Formula & Space group & Case & Method & Result \\
\hline
hexagonal Y3Mg3Rh2Ga & #189 & - & r2SCAN meta-GGA & resistivity times mean free path along worst axis 29.8 ×10⁻¹⁶ Ω m² \\
tetragonal K4PaPu3O12 & #139 & - & HSE06 hybrid DFT & theoretical band gap 2.40 eV \\
GdZn & Pm-3m & 155Gd Mössbauer spectrum & r2SCAN meta-GGA & isomer shift against a source in SmPd3 (Gd) 0.26 mm/s; quadrupole coupling (Gd) 0.00 mm/s \\
orthorhombic KLuZnS3 & #63 & - & r2SCAN meta-GGA & energy above hull 28 meV/atom; cohesive energy 4.31 eV/atom; density 4.36 g/cm³ \\
orthorhombic Zr12Co5Bi & #71 & - & r2SCAN meta-GGA & theoretical band gap with spin-orbit coupling 0.00 eV \\
hexagonal Pd2CuZn6 & #191 & - & r2SCAN meta-GGA & volume 13.7 Å³/atom \\
monoclinic H3PO4 & #14 & - & HSE06 hybrid DFT & theoretical band gap 8.00 eV \\
orthorhombic MnFe3Al2 & #65 & - & r2SCAN meta-GGA & volume 12.7 Å³/atom \\
cubic PuBe13 & #226 & - & r2SCAN meta-GGA & volume 9.6 Å³/atom \\
La3Rh8Au & R-3m & - & r2SCAN meta-GGA & volume 18.4 Å³/atom \\
Li3Mn2US6 & C2/m & - & r2SCAN meta-GGA & electron density of states mass 20 m_e; effective density of conduction states at 300 K 2.3e+21 per cm³; distance to the next conduction band of its spin 0.00 eV; hole mass 1.4 m_e; hole density of states mass 2.0 m_e; effective density of valence states at 300 K 7.1e+19 per cm³ \\
FeCoIr2 & I-4m2 & - & r2SCAN meta-GGA & volume 12.9 Å³/atom \\
rhombohedral Li2GeWO6 & #146 & - & r²SCAN+SOC & valence spin splitting 22 meV; conduction spin splitting 9 meV; conduction spin splitting coefficient α 0.19 eV Å \\
tetragonal Ru2HfSn & #123 & - & r2SCAN meta-GGA & absorption of a small sphere in water (400 to 700 nm) 7.8 μm²/μm³; absorption of a small sphere in water (700 to 1350 nm) 4.5 μm²/μm³ \\
trigonal RbKSeO3 & #164 & - & HSE06 hybrid DFT & theoretical band gap 5.70 eV \\
NbCoB & Pnma & - & r2SCAN meta-GGA & mean Bader charge (Nb) 1.34 e; mean Bader charge (Co) -0.32 e; mean Bader charge (B) -1.01 e \\